{"formula": "FrAg₃S₂", "sg": "#164", "xc": "DFT-r2SCAN", "volume [Å³ per atom]": 32.3}
{"formula": "In₃Ga₄P₅As₂", "sg": "#8", "case": "neutral phosphorus on the indium site (site 3 of 3), periodic cell with 42 atoms", "xc": "DFT-HSE06", "remark": "doubtful", "calculated widest gap near the Fermi level [eV]": 0.555}
{"formula": "Ga₂Al₃", "sg": "#166", "xc": "vdW-DF-C09", "remark": "doubtful: it includes the strain energy of another functional's geometry", "formation energy [eV per atom]": 0.02}
{"formula": "La5Sn2Ge", "sg": "Pbam", "xc": "DFT-PBEsol", "formation energy [eV per atom]": -0.71}